First-principles data

tetragonal Hf2MoO8Zr [P-42m, #111] was studied in DFT (PBEsol), where its net magnetization equals 0.2 μB/atom.
rhombohedral Co2FeNi2 [R3m, #160] (biaxially strained by +1.5% in the (0001) plane) was studied in DFT (r2SCAN), where its net magnetization equals 1.6 μB/atom.
D019 Fe3Ga [P63/mmc, #194] (ε_[0001] = +1%, uniaxial) was studied in DFT (PBEsol), where its net magnetization equals 1.6 μB/atom.
trigonal FeIrRh6 [P-3m1, #164] was studied in BEEF-vdW, where its net magnetization equals 0.6 μB/atom.
monoclinic ordered FeP0.25Sb0.625As0.125 [Cm, #8] was studied in DFT (PBEsol) (remark: doubtful), where its net magnetization equals 0.1 μB/atom.
Within hybrid DFT (HSE06), monoclinic C4H14Br2CoN2O6 [P21/c, #14] (keeping the C4H14Cl2CoN2O6 lattice) is found to have a net magnetization of 0.1 μB/atom.
hexagonal ErKS2 [P63/mmc, #194] was studied in DFT (r2SCAN), where its net magnetization equals 0.8 μB/atom.
Within DFT (r2SCAN), V2IrNi2Si4 [P3m1] (+2% uniaxial strain along [0001], other dimensions held) is found to have a net magnetization of 0.2 μB/atom.
Within DFT (r2SCAN), tetragonal Ge2Rh2U [I4/mmm, #139] (ε_[100] = +1.6%, uniaxial) is found to have a net magnetization of 0.0 μB/atom.
cubic AuCoGeMn [F-43m, #216] was studied in hybrid DFT (HSE06), where its net magnetization equals 1.6 μB/atom.
Within DFT (r2SCAN), orthorhombic Co5Fe3 [Pmmm, #47] is found to have a net magnetization of 2.2 μB/atom.
Within DFT (r2SCAN), Co6PtNi5 [Immm] is found to have a net magnetization of 1.3 μB/atom.